Mo(110) slab with a p(2×1) array of O adatoms in threefold-coordinated hollows (½ monolayer), surface Mo atom (bonded to 2 O and 10 Mo, and to O of the adsorbate; 1.1 Å below the adsorbate-free surface's top heavy atom; Mo-O 2.03 to 2.09 Å, Mo-Mo 2.67 to 3.15 Å, Mo-adsorbate O 2.27 Å) beside intact adsorbed hexafluoroacetylacetone (enol), θ = 0.89 nm⁻²; RPBE ΔSCF on r2SCAN+rVV10 geometries (remark: its lab check passed, but had no case like this; at best metastable, as a reacted form is lower); binding energy Eb of the molybdenum 3d5/2 level with respect to the Fermi energy after calibration to one experimental line 228.29 eV; XPS chemical shift of Mo 3d5/2 from the substrate component 0.40 eV
clean RuAl(110), Mo atom (bonded to 5 Cl, and to Al of the surface) of intact adsorbed MoCl5, θ = 1.00 nm⁻²; PBEsol ΔSCF on r2SCAN+rVV10 geometries (remark: its lab check passed, but had no case like this; its calibration, in a metal, may not carry over; at best metastable, as a reacted form is lower; about the mean of a spin-split line; less sure for a transition metal in a compound); binding energy Eb of the molybdenum 3d5/2 level with respect to the Fermi energy after calibration to one experimental line 228.57 eV
pristine iridium (111) substrate, Mo atom (in C4MoO4; bonded to 4 C, and to 3 Ir of the surface) of reacted Mo(CO)6 (split into C4MoO4 (on Ir) and 2 × CO (on Ir)), θ = 0.98 nm⁻²; PBEsol ΔSCF on r2SCAN+rVV10 geometries (remark: its lab check passed, but had no case like this; its calibration, in a metal, may not carry over; other products may be lower; less sure for a transition metal in a compound); binding energy Eb of the molybdenum 3d5/2 level with respect to the Fermi energy after calibration to one experimental line 227.49 eV
Si(100)-(2×1) with every dimer capped by one OH and one H, the OH groups aligned on one side of the row, Mo atom (in Cl2MoO2; bonded to 2 O and 2 Cl, and to Si of the surface) of reacted MoO2Cl2 (inserted into a surface Si-Si bond), θ = 0.85 nm⁻²; r2SCAN ΔSCF on r2SCAN+rVV10 geometries (remark: its lab check passed, but had no case like this; its calibration, in a metal, may not carry over; other products may be lower; less sure, as electrons probably drifted into a level that the hole pulls down; functionals disagree widely; less sure for a transition metal in a compound); Mo 3d5/2 BE (vs. E_vac of the adsorbate-free surface, one-point calibration to experiment) 235.00 eV
bare monoclinic HfO2(-111), Mo atom (bonded to 6 C) of intact adsorbed Mo(CO)6, coverage 0.76 per nm²; HSE06 ΔSCF on r2SCAN+rVV10 geometries (remark: its lab check passed, but had no case like this; its calibration, in a metal, may not carry over; less sure for a transition metal in a compound); Mo 3d5/2 BE (vs. E_vac of the adsorbate-free surface, one-point calibration to experiment) 233.22 eV
bare (001)-oriented β-Mo2N surface, surface Mo atom (bonded to 3 N; 2.2 Å below the surface's top heavy atom; one of 16 alike); RPBE ΔSCF on r2SCAN+rVV10 geometries (remark: its lab check passed, but had no case like this; its calibration, in a metal, may not carry over); binding energy Eb of the molybdenum 3d5/2 level with respect to the Fermi energy after calibration to one experimental line 228.08 eV
monoclinic HfO2(010) between Mo(110) electrodes, Mo atom (bonded to 13 Mo at 2.54 to 3.25 Å; 2.2 Å into the electrode from the electrode's outer plane) in a stack; r2SCAN ΔSCF (remark: atoms' shifts narrowly missed their lab check; one small model of the interface); binding energy of the molybdenum 3d5/2 core level from the Fermi energy, calibrated using one experimental line 228.10 eV; Mo 3d BE shift vs. the electrode-interior average -0.03 eV